Computed values

rhombohedral ScInF₆ (R-3, #148) | r2SCAN+rVV10 | E_form: -3.6 eV atom⁻¹
cubic BiCu₃Co₄O₁₂ (Im-3, #204) | r2SCAN+U | E_form: -1.0 eV atom⁻¹
tetragonal GdTaSi (I4/mmm, #139) | r²SCAN | E_form: -0.6 eV atom⁻¹
cubic CuNi₄Se₈ (F-43m, #216) | r²SCAN | E_form: -0.3 eV atom⁻¹